Calculated properties

1. hexagonal ScPdSn (P-62c): AM05 (remark: doubtful) electronic DOS in a window of about ±0.4 eV centered on the Fermi energy 0.435 states/eV per atom
2. D022 TaAl3 (I4/mmm): r2SCAN+rVV10 electronic DOS in a window of about ±0.4 eV centered on the Fermi energy 0.165 states/eV per atom
3. tetragonal KNaMoO2F4 (P4/nmm), (100) facet, thickness t = 12.0 Å: hybrid DFT (HSE06) (remark: doubtful: the cells may differ in a second way, such as a distortion that only some of them made, so their differences needn't come from the stated change) ionization potential 8.17 eV
4. ZnInNO (Pmc21), neutral O vacancy, 32-atom cell, from the pure elements: r2SCAN+D3(BJ) E_f 3.93 eV
5. monoclinic K2ThSnSe4 (P2/m), neutral Th vacancy (VTh), 32 atoms per supercell, pure elements as reference: hybrid DFT (HSE06) (remark: doubtful: it includes the strain energy of another functional's geometry) E_f 7.06 eV
6. rhombohedral Mg2AlBiO6 (R3), Ti on the Al site (TiAl), 1/4 substitution: DFT (PBEsol) calculated maximum gap around the Fermi energy 1.464 eV, calculated energy of the lowest unoccupied state relative to the highest occupied state 0.000 eV
7. Mn3Fe4 (Fmm2): DFT (PBEsol) cell length a 2.760 Å, b-axis length 3.915 Å, unit cell dimension c 27.73 Å
8. breyite (calcium metasilicate), Cu on the Ca site (CuCa) (site 3 of 3), 1/6 substitution: DFT (r2SCAN) total magnetization of the cell 1 μ_B, largest on-site spin moment 0.669 μ_B